Calculated properties

* zinc tungsten oxide (space group P2/c): WC calculated band gap 2.87 eV
* zinc-blende gallium(III) phosphide (110), 15.6 Å film: HSE06@PBE calculated band gap 1.82 eV; vs measured: bulk GaP (F-43m): band gap = 2.24 eV (300 K)
* Zn2SSe (11-20) (space group R3m), 7.8 Å film: HSE06@PBE calculated band gap 3.25 eV
* CoAgAs4 (space group R-3m): PBE calculated band gap 0.00 eV
* WMoSe2Te2 (space group Cm): LDA calculated band gap 0.74 eV
* lead difluoride (111) (space group Fm-3m), 10.4 Å film: HSE06@PBE calculated band gap 5.64 eV; vs measured: bulk PbF2 (cubic, Fm-3m): band gap = 5.0 eV
* WC-type tantalum monoarsenide (11-20), 11.8 Å film: MS2 calculated band gap 0.00 eV
* CsLi2Cl3 (110) (space group Cmcm), 14.6 Å film: PBEsol calculated band gap 5.35 eV